ScNi4As2 [#136], Y on the Sc site, substitution level 1/4 | r2SCAN+rVV10 | substitution energy -0.29 eV
ZrNiInSe3 [#63], Mn on the Ni site, substitution level 1/6 | PET-OMat-S (machine-learned potential) | substitution energy -0.27 eV
LaPt4Ga6 [P-6m2], Au substituting for Pt (8-fold site), 1 in 12 | DFT-PBEsol | substitution energy 0.84 eV
LaIr4Se8 [#166], I on the Se site (site 1 of 2), substitution level 1/16 | PET-OMAD-S (machine-learned potential) | substitution energy -0.04 eV